crystal, space group, theory, remark, result
manganese cobalt germanide Mn₃Co₄Ge, "I4/mmm, No. 139", r²SCAN, -, density of states at the Fermi level 0.626 per eV per atom
CoGa2, I4/mcm, r²SCAN+rVV10, the magnetic order is undecided, maximum on-site magnetic moment 1.24 Bohr magnetons; net magnetization 0.30 T; magnitude of the spin polarisation P at the Fermi energy 1 %; ferromagnetic stabilization energy relative to the lowest competing magnetic order 5 meV per magnetic atom
Fe5CoGa2, R3m, r²SCAN, -, formation energy -0.1 eV/atom
calcium copper oxide Ca₅Cu₆O₁₂, "P2/c, No. 13", r²SCAN, -, D_calc 4.58 g/cm^3; ΔE vs. competing phases 14 meV atom⁻¹; cohesive energy of the solid 4.79 eV/atom
barium strontium oxide BaSr₂O₃, "Fddd, No. 70", r²SCAN, -, total magnetic moment per atom 0.0 μB/atom
GeSiON2, Cm, HSE, -, calculated band-gap energy 5.3 eV
silver niobium telluride Ag₃NbTe₄, "P4̄3m, No. 215", r²SCAN+rVV10, -, bulk modulus B0 23 GPa
CaMg2As2, P-3m1, r²SCAN, -, bulk modulus B0 55 GPa
strontium tantalum oxide Sr₃Ta₅O₁₅, "P4/mbm, No. 127", r²SCAN, -, calculated band-gap energy 0.0 eV
titanium tin nitride Ti₆Sn₂N, "P3̄m1, No. 164", r²SCAN, -, shear modulus 43 GPa; modulus of elasticity 117 GPa
andalusite-type Al₂GeO₅, -, derived from DFT (r²SCAN), -, starting DFT (r2SCAN) gap for G0W0 4.56 eV
Ta5Sn, Cmmm, the RPA on formation and cohesion (on r²SCAN's orbitals), -, E_coh (RPA) 7.34 eV/atom